| crystal | symmetry | case | method | remark | highest Γ-point phonon frequency [cm-1] | expt. |
|---|---|---|---|---|---|---|
| LuSe2 | No. 12 | - | DFT-r2SCAN | without LO-TO splitting | 292 | - |
| BaAgSn3 | No. 107 | - | vdW-DF | without LO-TO splitting | 145 | - |
| ScPd2Zn | No. 123 | - | DFT-r2SCAN | without LO-TO splitting | 230 | - |
| delta-WN | No. 187 | +1% biaxial strain in the (10-10) plane | DFT-r2SCAN | without LO-TO splitting | 458 | - |
| AgInCl4 | No. 82 | at 3 GPa | DFT-r2SCAN | without LO-TO splitting | 326 | - |
| TiIn3 | No. 139 | - | BEEF-vdW | without LO-TO splitting | 179 | - |
| CsNaHgSe2 | No. 119 | - | DFT-PBEsol | without LO-TO splitting | 228 | - |
| Au2Cu2SnSb | No. 107 | +1% biaxial strain in the (001) plane | DFT-PBEsol | without LO-TO splitting | 186 | - |
| La3Se2SF3 | No. 155 | on the lattice of Y3Se2SF3 | DFT-PBEsol | without LO-TO splitting | 456 | - |
| Na3VS2Se2 | No. 42 | - | DFT-PBEsol | without LO-TO splitting | 474 | - |
| Si2SeS2 | Cc | on the lattice of Ge2SeS2 | DFT-PBEsol | without LO-TO splitting | 550 | - |
| rhombohedral Bi2Se3 | R-3m | +2.4% uniaxial strain along [11-20] | HSE06+D3(BJ) | without LO-TO splitting | 188 | unstrained Bi2Se3 (R-3m): highest zone-centre phonon = 180 cm⁻¹ (bulk A1g(2) mode, cooled in He-flow cryostat, Raman scattering) |
| PdGaSn | No. 216 | on the lattice of PdAlSn | DFT-r2SCAN | without LO-TO splitting | 173 | - |
| HfCuIn | No. 186 | - | PET-OMat-S (machine-learned potential) | without LO-TO splitting | 207 | - |
| Zr2AlC | R3m | - | DFT-HSE06 | without LO-TO splitting | 592 | - |
| K2WOCl5 | I4mm | on the lattice of Rb2WOCl5 | MACE-MPA-0 (machine-learned potential) | without LO-TO splitting | 853 | - |